{"formula": "AsCd2GaY2", "sg": "Amm2, #38", "xc": "PBE", "remark": "doubtful", "density of states within about 0.2 eV of the Fermi level [states/eV per atom]": 0.342}
{"formula": "Li2PdIn", "sg": "F-43m", "xc": "r²SCAN", "density of states within about 0.2 eV of the Fermi level [states/eV per atom]": 0.357, "mean Fermi velocity [10⁵ m/s]": 9.257}
{"formula": "ordered HgS0.5Se0.5", "sg": "Amm2, #38", "xc": "rVV10", "density of states within about 0.2 eV of the Fermi level [states/eV per atom]": 0.396, "mean Fermi velocity [10⁵ m/s]": 5.465}
{"formula": "AlCMn3", "sg": "Pm-3m, #221", "case": "-1.6% uniaxial strain along [110]", "xc": "revPBE", "density of states within about 0.2 eV of the Fermi level [states/eV per atom]": 0.732, "spin polarisation near the Fermi level [%]": -41.46, "largest spin moment on one atom [μB]": 1.337, "experiment": "unstrained AlCMn3 (perovskite type, Pm-3m): ordered moment = 1.25 μB (for Mn)"}
{"formula": "C2CoCu", "sg": "Amm2, #38", "case": "at 3 GPa", "xc": "r²SCAN", "remark": "doubtful: the run may have ended in a false, metastable or unconverged electronic or spin state", "density of states within about 0.2 eV of the Fermi level [states/eV per atom]": 0.539, "mean Fermi velocity [10⁵ m/s]": 2.988}
{"formula": "ReW3", "sg": "P4/mmm, #123", "xc": "PBEsol", "density of states within about 0.2 eV of the Fermi level [states/eV per atom]": 0.634, "mean Fermi velocity [10⁵ m/s]": 5.628}
{"formula": "Cl2F4K2Re", "sg": "P4/mmm, #123", "case": "at 1.5 GPa", "xc": "vdW-DF-cx", "remark": "doubtful", "density of states within about 0.2 eV of the Fermi level [states/eV per atom]": 0.425}
{"formula": "GeMn3", "sg": "P63/mmc, #194", "xc": "r²SCAN", "remark": "doubtful", "density of states within about 0.2 eV of the Fermi level [states/eV per atom]": 0.943, "spin polarisation near the Fermi level [%]": -1.38}
{"formula": "NbSSe", "case": "two-dimensional structure, +1.5% uniaxial strain in its plane, at right angles to a shortest lattice vector", "xc": "RPBE+SOC", "density of states within about 0.2 eV of the Fermi level [states/eV per atom]": 0.938}
{"formula": "SeSnTe", "sg": "P3m1, #156", "case": "-2.25% uniaxial strain along [1-100]", "xc": "LDA", "density of states within about 0.2 eV of the Fermi level [states/eV per atom]": 0.526, "mean Fermi velocity [10⁵ m/s]": 6.773, "energy relative to the unstrained cell [meV/atom]": 2.320, "uniaxial stress, positive in tension [GPa]": -1.127}
{"formula": "CNTaW", "sg": "P3m1, #156", "xc": "SCAN", "density of states within about 0.2 eV of the Fermi level [states/eV per atom]": 0.286, "mean Fermi velocity [10⁵ m/s]": 3.046}
{"formula": "As3Ca2In3", "sg": "P4mm, #99", "case": "+0.5% uniaxial strain along [110]", "xc": "r²SCAN", "density of states within about 0.2 eV of the Fermi level [states/eV per atom]": 0.259}
{"formula": "Au4InY", "sg": "F-43m, #216", "xc": "PW91", "remark": "doubtful", "density of states within about 0.2 eV of the Fermi level [states/eV per atom]": 0.151}
{"formula": "Au2Pt", "sg": "P63/mmc, #194", "xc": "optB88-vdW", "density of states within about 0.2 eV of the Fermi level [states/eV per atom]": 0.498}
{"formula": "CoAg3", "sg": "Pmm2", "xc": "SCAN", "density of states within about 0.2 eV of the Fermi level [states/eV per atom]": 0.329, "mean Fermi velocity [10⁵ m/s]": 6.842, "spin polarisation near the Fermi level [%]": -28.32, "largest spin moment on one atom [μB]": 2.079}
{"formula": "IrO2", "sg": "P42/mnm", "case": "+2% uniaxial strain along [001], other dimensions held", "xc": "LDA", "density of states within about 0.2 eV of the Fermi level [states/eV per atom]": 0.460, "energy relative to the unstrained cell [meV/atom]": 9.444, "uniaxial stress, positive in tension [GPa]": 14.29}